Computed values

Crystal & Space group & Case & Functional & Remark & net magnetization [μ_B/atom] \\
\hline
VSe$_{2}$ (vanadium diselenide) & - & 2D sheet & r2SCAN meta-GGA & doubtful & 0.36 \\
hexagonal Ba$_{2}$SrCo$_{3}$O$_{6}$ & P6$_{3}$22, no. 182 & - & PBE+U & - & 0.00 \\